{"formula": "Mo2Se3Te", "sg": "P3m1", "case": "neutral Mo-on-Se antisite (site 2 of 3), 24-atom cell, from the pure elements", "xc": "r2SCAN+rVV10", "formation energy [eV]": 5.06}
{"formula": "Zr2PdAu", "sg": "#123", "case": "neutral Au vacancy (V_Au), 32-atom cell, μ_i = μ_i(pure element)", "xc": "r²SCAN", "formation energy [eV]": 2.44}
{"formula": "TaZnAl2", "sg": "#123", "case": "neutral Ta vacancy (V_Ta), 32-atom cell, μ_i = μ_i(pure element)", "xc": "r²SCAN", "formation energy [eV]": -0.18}
{"formula": "LuSi2TaO8", "sg": "I-4m2", "case": "neutral Si vacancy (site 2 of 2), 36-atom cell, from the pure elements", "xc": "SOGGA", "remark": "doubtful: it includes the strain energy of another functional's geometry", "formation energy [eV]": 11.30}
{"formula": "Pd6Sn2P", "sg": "#157", "case": "neutral Pd vacancy (V_Pd) (10-fold site), 27-atom cell, μ_i = μ_i(pure element)", "xc": "SevenNet-l3i5 (machine-learned potential)", "formation energy [eV]": 0.79}
{"formula": "LiTi3O6", "sg": "#146", "case": "neutral Li on the Ti site (Li_Ti) (site 3 of 3), 40-atom cell, μ_i = μ_i(pure element)", "xc": "PET-OMat-S (machine-learned potential)", "formation energy [eV]": 0.19}
{"formula": "Ca2Rh3CuSb4", "sg": "#115", "case": "neutral Sb vacancy (V_Sb) (site 1 of 3), 30-atom cell, μ_i = μ_i(pure element)", "xc": "rev-vdW-DF2", "remark": "doubtful: it includes the strain energy of another functional's geometry", "formation energy [eV]": 1.16}
{"formula": "IrZnIn2", "sg": "P63/mmc", "case": "neutral In vacancy, 32-atom cell, from the pure elements", "xc": "AM05", "remark": "doubtful: it includes the strain energy of another functional's geometry", "formation energy [eV]": 0.17}
{"formula": "Ca2MnGe2", "sg": "#12", "case": "neutral Ca vacancy (V_Ca) (5-fold site), 30-atom cell, μ_i = μ_i(pure element)", "xc": "MACE-MPA-0 (machine-learned potential)", "formation energy [eV]": 2.21}
{"formula": "MgCdZnSe3", "sg": "#156", "case": "neutral Mg vacancy (V_Mg) (site 2 of 2), 48-atom cell, μ_i = μ_i(pure element)", "xc": "PBEsol", "formation energy [eV]": 4.65}
{"formula": "HfTaNb", "sg": "#156", "case": "neutral Hf on the Nb site (Hf_Nb), 27-atom cell, μ_i = μ_i(pure element)", "xc": "PBEsol", "formation energy [eV]": 0.21}
{"formula": "Ti5FeN6", "sg": "#12", "case": "neutral N vacancy (V_N) (site 2 of 2), 36-atom cell, μ_i = μ_i(pure element)", "xc": "r²SCAN", "remark": "not the ground state", "formation energy [eV]": 2.66}
{"formula": "Y3GaSi3", "sg": "Imm2", "case": "neutral Si vacancy (9-fold site), 35-atom cell, from the pure elements", "xc": "r2SCAN+SOC", "remark": "doubtful: it includes the strain energy of another functional's geometry", "formation energy [eV]": 2.08}
{"formula": "PdGeS", "sg": "#29", "case": "neutral S vacancy (V_S), 24-atom cell, μ_i = μ_i(pure element)", "xc": "r²SCAN", "formation energy [eV]": 2.34}
{"formula": "lutetium pyrosilicate", "sg": "#11", "case": "neutral O vacancy (V_O) (site 1 of 5), 44-atom cell, μ_i = μ_i(pure element)", "xc": "MS1", "remark": "doubtful: it includes the strain energy of another functional's geometry", "formation energy [eV]": 5.76}
{"formula": "In7GaP7As", "sg": "#6", "case": "neutral In vacancy (V_In) (site 4 of 7), 32-atom cell, μ_i = μ_i(pure element)", "xc": "PET-OMat-S (machine-learned potential)", "formation energy [eV]": 3.29}
{"formula": "Li3CuCl4", "sg": "#160", "case": "neutral Li vacancy (V_Li) (site 3 of 3), 32-atom cell, μ_i = μ_i(pure element)", "xc": "PBEsol", "formation energy [eV]": 3.08}
{"formula": "Ta3WRu2", "sg": "#123", "case": "neutral Ru vacancy (V_Ru), 24-atom cell, μ_i = μ_i(pure element)", "xc": "HSE06", "remark": "doubtful: it includes the strain energy of another functional's geometry", "formation energy [eV]": 2.38}
{"formula": "Au2AgIn2Sn", "sg": "#115", "case": "neutral Sn on the Ag site (Sn_Ag), 24-atom cell, μ_i = μ_i(pure element)", "xc": "r²SCAN", "remark": "doubtful", "formation energy [eV]": -0.51}
{"formula": "CuTi2Bi3", "sg": "#115", "case": "neutral Cu on the Bi site (Cu_Bi) (8-fold site), 24-atom cell, μ_i = μ_i(pure element)", "xc": "MACE-MPA-0 (machine-learned potential)", "formation energy [eV]": 1.11}
{"formula": "MgCd3STe3", "sg": "#160", "case": "neutral Mg vacancy (V_Mg), 32-atom cell, μ_i = μ_i(pure element)", "xc": "r²SCAN", "remark": "doubtful", "formation energy [eV]": 3.94}
{"formula": "HfZr", "sg": "P-6m2", "case": "neutral Zr vacancy, under +3% of biaxial strain in the (0001) plane, 36-atom cell, Hf-rich", "xc": "TPSS", "remark": "doubtful: it includes the strain energy of another functional's geometry", "formation energy [eV]": 2.45}
{"formula": "Y8Si5As", "sg": "#82", "case": "neutral Y vacancy (V_Y) (site 2 of 2), 28-atom cell, μ_i = μ_i(pure element)", "xc": "GAM", "remark": "doubtful: it includes the strain energy of another functional's geometry", "formation energy [eV]": 3.17}
{"formula": "Zr5TaGe4", "sg": "#83", "case": "neutral Zr vacancy (V_Zr) (4-fold site), 30-atom cell, μ_i = μ_i(pure element)", "xc": "HSE06", "remark": "doubtful: it includes the strain energy of another functional's geometry", "formation energy [eV]": 3.22}
{"formula": "Zr3S4Te2", "sg": "#156", "case": "neutral Zr vacancy (V_Zr) (site 3 of 3), 36-atom cell, μ_i = μ_i(pure element)", "xc": "rVV10", "remark": "doubtful: the cell, or its vacuum, may be too small for this result", "formation energy [eV]": 4.47}
{"formula": "Ca2PdCu4Ge3", "sg": "#115", "case": "neutral Ge vacancy (V_Ge) (5-fold site), 30-atom cell, μ_i = μ_i(pure element)", "xc": "r²SCAN", "formation energy [eV]": 1.11}
{"formula": "CoCr2SSe3", "sg": "#1", "case": "neutral Se vacancy (V_Se) (site 2 of 3), 28-atom cell, μ_i = μ_i(pure element)", "xc": "r²SCAN", "remark": "doubtful: it includes the strain energy of another functional's geometry", "formation energy [eV]": 2.94}
{"formula": "RuIr2Co", "sg": "#119", "case": "neutral Ru vacancy (V_Ru), 32-atom cell, μ_i = μ_i(pure element)", "xc": "r²SCAN", "remark": "doubtful: the cells may be in different spin or electronic states, so their differences needn't come from the stated change", "formation energy [eV]": 0.19}
{"formula": "GaAl5P6", "sg": "#146", "case": "neutral Ga vacancy (V_Ga), 48-atom cell, μ_i = μ_i(pure element)", "xc": "PBEsol", "formation energy [eV]": 4.76}
{"formula": "In4Al4P3As5", "sg": "#8", "case": "neutral In vacancy (V_In) (site 4 of 4), 32-atom cell, μ_i = μ_i(pure element)", "xc": "PBEsol", "remark": "doubtful", "formation energy [eV]": 3.67}
{"formula": "ScGa3Al2N6", "sg": "#146", "case": "neutral Al vacancy (V_Al) (site 1 of 2), 48-atom cell, μ_i = μ_i(pure element)", "xc": "SevenNet-0 (machine-learned potential)", "formation energy [eV]": 8.53}
{"formula": "Ti3PtSe6", "sg": "#148", "case": "neutral O at an interstitial site (O_i), 30-atom cell, μ_i = μ_i(pure element)", "xc": "MACE-MPA-0 (machine-learned potential)", "formation energy [eV]": -1.81}